{"compound": "bare molybdenum(110)", "system": "Mo(C6H6)2 adsorbed on a full inhibitor layer of acetic acid (bound by AcOH → C2H3O* + O* + ½ H2; 3.9 per nm²), 1.54 nm² periodic slab model", "method": "rev-vdW-DF2//r²SCAN+rVV10", "remark": "not checked against measurements; a structure isn't fully relaxed", "adsorption energy for molecular (undissociated) adsorption, negative if favourable [eV]": -1.06}
{"compound": "Σ11 (332) STGB with a [1-10] tilt axis in fcc Au", "method": "r2SCAN meta-GGA", "remark": "not checked against measurements", "interfacial work of separation [J/m^2]": 1.52}
{"compound": "OH-terminated amorphous HfO2 (6.7 OH nm⁻²)", "system": "H2O adsorbed on a full inhibitor layer of hexanethiol (bound by HexSH + OH* → C6H13S* + H2O; 4.2 per nm²), 1.19 nm² periodic slab model", "method": "HSE06-D3(BJ)//r²SCAN+rVV10", "remark": "r2SCAN+rVV10 missed its lab check on layers' densities and losses; one patch of a glass that a learned potential made", "adsorption energy for molecular (undissociated) adsorption, negative if favourable [eV]": -0.63}
{"compound": "first intermediate in the aqueous cleavage of the Sn-O bond of Sn(OH)3-OSn(OH)3 (a cluster model of SnO2) by oxalic acid", "system": "3 further explicit waters, etchant at 1 mol/L, a path on which the metal first binds the new group; at this point: with the bond whole and a new group other than water on the metal", "method": "ωB97M-V/SMD//B3LYP-D4", "bond order (Wiberg) of the Sn–O linkage to the departing fragment": 0.56, "IAO partial charge of the central Sn [e]": 1.97, "net atomic charge of the leaving O from IAO population analysis [e]": -0.98}
{"compound": "adlayer of CuCp on Cu(111)", "system": "periodic surface cell of 0.9 square nanometres", "method": "rev-vdW-DF2", "remark": "not checked against measurements", "average formation energy per adsorbate at a coverage of 1.1 nm⁻², relative to bulk Cu and gas-phase CH4 and H2 [eV]": 5.83, "average formation energy per adsorbate at a coverage of 3.3 nm⁻², relative to bulk Cu and gas-phase CH4 and H2 [eV]": 5.71, "average formation energy per adsorbate at a coverage of 4.4 nm⁻², relative to bulk Cu and gas-phase CH4 and H2 [eV]": 5.91}
{"compound": "the reaction CH3OH* → CH3O* + H* on Al-terminated RuAl(100)", "method": "harmonic transition-state theory on RPBE//rev-vdW-DF2", "log10 of the forward rate constant in s⁻¹ at 200 °C": 9.8, "log10 of the forward rate constant in s⁻¹ at 300 °C": 10.3, "log10 of the forward rate constant in s⁻¹ at 400 °C": 10.7, "log10(k_rev/s⁻¹) at 300 °C, per site at unit coverages": 1.8, "log10 of the fraction of gas-phase collisions with the surface that lead to reaction at 300 °C": -3.7}
{"compound": "amorphous oxide with a metal composition of In:Ga:Zn = 5:1:6", "system": "In atom (neighbours O at 2.12, 2.15, 2.17, 2.17, 2.32 and 2.32 Å; nearest metal In at 2.95 Å), pristine, quenched model 3", "method": "LAK ΔSCF on r²SCAN geometries", "remark": "not checked against measurements; a learned potential made the glass", "In 3d XPS binding energy shift vs. the mean over In atoms in the defect-free film [eV]": 0.06}
{"compound": "gaseous tetramethoxysilane (Si(OMe)4)", "system": "Si atom (bonded to 4 O), isolated molecule", "method": "RPBE ΔSCF on r²SCAN+rVV10 geometries", "E_B(Si 2p3/2) (E_vac = 0, calibrated to one experimental line) [eV]": 107.56, "Si 2p3/2 binding energy shift relative to Si bonded to 4 H in gas-phase SiH4 [eV]": 0.46}
{"compound": "amorphous oxide with a metal composition of In:Ga:Zn = 3:1:1", "system": "In atom (bonded to 6 O; 3.34 Å from the defect) at interstitial H (charge +1; as a hydroxyl; nearest metals In at 2.4 Å, In at 2.5 Å, In at 2.6 Å, Ga at 3.1 Å and In at 3.1 Å)", "method": "r2SCAN meta-GGA", "remark": "such values missed their lab check, which had only other elements; a learned potential made the glass", "C_Q(¹¹⁵In) [MHz]": 202, "EFG asymmetry parameter η": 0.73}
{"compound": "neutral Sc atom interacting with a neutral Mo atom in vacuum", "system": "lowest-lying state found, rV(r)/(Z_1Z_2) in atomic units", "method": "scalar-relativistic r²SCAN", "remark": "not checked against measurements", "screening function of the repulsive pair potential at 0.25 Å": 0.182, "screening function of the repulsive pair potential at 0.3 Å": 0.145, "screening function of the repulsive pair potential at 0.35 Å": 0.115, "screening function of the repulsive pair potential at 0.4 Å": 0.0911, "screening function of the repulsive pair potential at 0.45 Å": 0.0735, "screening function of the repulsive pair potential at 0.5 Å": 0.0602}
{"compound": "gas-phase dissociative ionization e⁻ + SiH2(NHtBu)2 → SiH2(NHtBu) + NHtBu⁺ (rearranged) + 2 e⁻", "method": "PBE0-D3(BJ)//ωB97X-D3(BJ)", "remark": "not checked against measurements", "thermodynamic energy threshold E_thr at 0 K [eV]": 9.02}
{"compound": "ion-pair channel e⁻ + Hf(SiH3)4(g) → Hf(SiH3)3⁺(g, rearranged) + SiH3⁻(g) + e⁻", "method": "PBE0-D3(BJ)//ωB97X-D3(BJ)", "remark": "not checked against measurements", "thermodynamic energy threshold E_thr at 0 K [eV]": 7.83}
{"compound": "polar orthorhombic (Pca21) HfO2 with Ca on 3.12% of the cation sites and compensating vacancies on 1.56% of the O sites", "system": "on a (001) polar-phase template at +2% epitaxial strain, in its own energetically favored orientation, one Hf31CaO63 quasirandom configuration", "method": "HSE06 on r²SCAN+rVV10 geometries", "remark": "not checked against measurements", "energy of the highest filled state with respect to the polar Pca2_1 film's, with the anions as the alignment reference [eV]": -0.04, "conduction-band-minimum shift from the polar Pca21 film's value, anion-aligned [eV]": 0.05}
{"compound": "LaOsGe3", "space_group": "I4mm, no. 107", "system": "crystal structure from r2SCAN", "method": "r²SCAN + spin-orbit coupling + Boltzmann transport with a constant mean free path", "remark": "the same calculation in r2SCAN missed its lab check", "295 K Hall concentration (unsigned, from the mean Hall coefficient) [×10²² cm⁻³]": 5.87, "Hall mobility at 295 K divided by the mean free path in nm [cm²/(V s)]": 0.524}
{"compound": "platinum (111) surface, bare before adsorption, with 7.5 × 10¹⁴ Br atoms/cm² adsorbed", "system": "in-plane supercell area: 0.80 nm2", "method": "RPBE//r²SCAN+rVV10", "remark": "a rebuilt layer, which a real surface needn't reach; r2SCAN+rVV10 missed its lab check on level shifts; r2SCAN+rVV10's magnetism here may be an artefact", "Φ [eV]": 5.23, "change in surface work function compared with the surface before modification [eV]": -0.27}
{"compound": "reaction SiHN(C(CH3)(NCH(CH3)2))(CH(CH3)2)* → iPr-amd* + SiH* on Ni/Si-terminated NiSi(010) (axes b < a < c)", "system": "iPr-amd: N,N'-diisopropylacetamidinate", "method": "harmonic transition-state theory on optB88-vdW//rev-vdW-DF2", "remark": "the same calculation in rev-vdW-DF2 missed its lab check on barriers", "log10 of the forward rate constant in s⁻¹ at 200 °C": 10.6, "log10 of the forward rate constant in s⁻¹ at 300 °C": 11.0, "log10 of the forward rate constant in s⁻¹ at 400 °C": 11.3, "log10(k_rev/s⁻¹) at 300 °C, per site at unit coverages": 4.8}
{"compound": "polar AbA BcB configuration of parallel bilayer WSe2", "system": "at 8 GPa vertical pressure, sites listed from the bottom up, capitals for anions", "method": "rev-vdW-DF2", "remark": "not checked against measurements", "valence band edge referenced to the upper vacuum level [eV]": -4.859, "CBM vs. vacuum (top surface) [eV]": -3.936}
{"compound": "gaseous MoCl2(PMe3)", "system": "name: dichloro(trimethylphosphine)molybdenum", "method": "ωB97M-V//ωB97X-D3(BJ)", "ground state multiplicity M": 5}
{"compound": "LiCaPb", "space_group": "P-6m2, no. 187", "system": "crystal structure from r2SCAN", "method": "HSE06 hybrid DFT", "resistivity–mean free path product for transport along a, constant-λ approximation [×10⁻¹⁶ Ω m²]": 33.8, "(ρ₀λ)_c, constant mean free path [×10⁻¹⁶ Ω m²]": 36.8, "resistivity times electron mean free path (same λ for all states, from the directional mean of the conductivity) [×10⁻¹⁶ Ω m²]": 34.7}
{"compound": "Si", "system": "Zn substitutional adjacent to an Al substitutional, charge 0, spin 1/2, about Cs symmetry, nucleus: Si with 4 Si at 2.35 to 2.36 Å, 2.35 Å from the atom with the most spin, mean of 2 alike", "method": "HSE06 hybrid DFT", "remark": "the cell is far too small for this state; the isotropic part lacks core polarization", "²⁹Si a_iso [MHz]": -0.16, "anisotropic ²⁹Si hyperfine constant b (A∥ = a + 2b) [MHz]": -4.03}
{"compound": "polar orthorhombic (Pca21) Hf0.5Zr0.5O2 with Gd on 18.8% of the cation sites and compensating vacancies on 4.69% of the O sites", "system": "fully relaxed, single Hf13Zr13Gd6O61 SQS", "method": "r2SCAN meta-GGA", "remark": "not checked against measurements; the polar phase is strongly distorted; a more distorted form of the stress-free polar phase is lower", "B_H [GPa]": 195, "Hill-averaged shear modulus [GPa]": 81}
{"compound": "amorphous Ga-Zn oxide (Ga:Zn = 2:1)", "system": "Ga atom (bonded to 4 O; 2.01 Å from the defect) at an O vacancy (charge +2; the missing O was bonded to 3 Ga; nearest metals Ga at 2.0 Å, Ga at 2.2 Å, Ga at 2.4 Å, Zn at 3.1 Å and Ga at 3.1 Å)", "method": "HSE06 on r²SCAN geometries", "remark": "such values missed their lab check; a learned potential made the glass; the sign means little, as η is near 1", "nuclear quadrupole coupling constant C_Q of ⁷¹Ga [MHz]": -13.4}
{"compound": "SiC", "space_group": "F-43m, no. 216", "system": "C vacancy at the Si core of the Lomer edge dislocation, Burgers vector 1/2⟨110⟩, line along ⟨110⟩, glide plane (001), core structure: 5/7 ring, one defect per 12.3 Å of line", "method": "r2SCAN meta-GGA", "remark": "the crystal between the cell's cores is strongly sheared", "separation between the most favourable binding site and the centre of the dislocation core in charge state +2 [Å]": 1.2, "excess Voronoi cell volume in the defect-free core at its preferred segregation site (charge state +2) [%]": 32.7}
{"compound": "gaseous Mo(EtCp)2", "system": "name: bis(ethylcyclopentadienyl)molybdenum", "method": "ωB97M-V//ωB97X-D3(BJ)", "ground state multiplicity M": 3}